DFT results

With SCAN, we obtain for Mn3Sn2S2 (No. 166) (remark: doubtful: it relaxed to a cell whose proportions differ from the given one's by over 8%) a net moment of 1.4 μB per atom.
Calculations on V3GeO8 (No. 71) with r²SCAN-L yield a net moment of 0.2 μB per atom.
With r²SCAN, we obtain for Ti2FeN (No. 194) a net moment of 0.3 μB per atom.
Calculations on a free-standing 2D crystal of CuCl2 (in-plane uniaxial ε = +1.2%, ⊥ shortest lattice translation) with HSE03 yield a net moment of 0.3 μB per atom.
With r²SCAN-L, we obtain for Co3B2 (No. 127) (under 6 GPa) a net moment of 0.2 μB per atom.
Calculations on Fe2Pd7 (No. 69) (AFM stacking of FM (110) layers) with r²SCAN yield a net moment of 0.0 μB per atom.
Calculations on Cu4CoSi2S7 (C2) with HSE (remark: not the ground state) yield a net moment of 0.2 μB per atom.
Calculations on C8H24Cl2CuN4O8 (No. 2) with r²SCAN+rVV10 yield a net moment of 0.0 μB per atom.
Calculations on MnPd (No. 123) ((001) plane strained biaxially by +3%, remaining dimensions unchanged) with LDA (remark: not the ground state) yield a net moment of 2.1 μB per atom.
Calculations on TaCrIrNi (Pmmm) with GGA-PBEsol yield a net moment of 0.0 μB per atom.
With HSE, we obtain for ScMnFe2C (No. 123) a net moment of 1.5 μB per atom.
With r²SCAN, we obtain for WRuCoAl9 (No. 146) a net moment of 0.1 μB per atom.
Calculations on SrBiFeNbO6 (No. 146) with B1WC yield a net moment of 0.4 μB per atom.
Calculations on NpNi2Ge2 (No. 123) (+1.5% strain along [001], no Poisson relaxation) with r²SCAN yield a net moment of 0.0 μB per atom.
Calculations on LiCa2RuO6 (No. 87) (+1.6% [110] uniaxial strain) with r²SCAN yield a net moment of 0.1 μB per atom.
With r²SCANh, we obtain for Ni2SiO4 spinel a net moment of 0.6 μB per atom.